Simulation summary

We ran r²SCAN on the nitrogen–nitrogen complex (N(C)–N(i)) in 4H-silicon carbide (4H host, defect of charge 0 at the C site having 4 Si atoms between 1.88 and 1.90 Å away) (remark: such values missed their lab check) and found that its initial-state ΔEB(C 1s) w.r.t. perfect crystal (avg. of 2 atoms at r = 3.0 Å from defect center, lower-valued of 2 site types at this r) is 0.03 eV, its initial-state C 1s core-level binding energy shift relative to the pristine crystal, averaged over 2 atoms at 3.0 Å from the defect center (higher value of 2 inequivalent site types at that distance) is 0.26 eV, its initial-state ΔBE(C 1s) vs. defect-free crystal (single atom at r = 3.1 Å from defect center) is 0.33 eV, its C 1s BE(defective) − BE(pristine), initial state only, single atom, 4th highest value of 4 kinds of site at 3.2 Å from the defect centre is -0.33 eV, its initial-state C 1s BE shift vs. pristine bulk (3-atom average, 3.2 Å from defect center, 3rd highest value of 4 site types there) is -0.22 eV and its initial-state ΔEB(C 1s) w.r.t. perfect crystal (one atom at r = 3.2 Å from defect center, 2nd highest value of 4 site types at this r) is -0.18 eV.
We ran r²SCAN on the hydrogen–hydrogen complex (H(i)–H(i)) in cubic diamond (carbon) (net charge 0 e) (remark: such values missed their lab check) and found that its initial-state ΔBE(C 1s) vs. defect-free crystal (single atom at r = 0.2 Å from defect center) is -1.36 eV, its initial-state contribution to the C 1s XPS binding-energy shift from the pristine crystal, averaged over 3 atoms 1.5 Å from the defect centre is -0.08 eV, its initial-state ΔBE(C 1s) vs. defect-free crystal (single atom at r = 2.2 Å from defect center) is -1.50 eV, its initial-state contribution to the C 1s XPS binding-energy shift from the pristine crystal, averaged over 3 atoms 2.3 Å from the defect centre is 0.11 eV, its initial-state contribution to the C 1s XPS binding-energy shift from the pristine crystal, averaged over 3 atoms 2.7 Å from the defect centre is 0.13 eV and its initial-state contribution to the C 1s XPS binding-energy shift from the pristine crystal, averaged over 3 atoms 2.9 Å from the defect centre is -0.16 eV.